At the vdW-DF2 level, H$_2$S on an otherwise clean Pt(111) surface (coverage 0.94 per nm², intact) shows a shortest bond length between an S atom of the adsorbate and an Pt atom of the surface of 2.41 Å.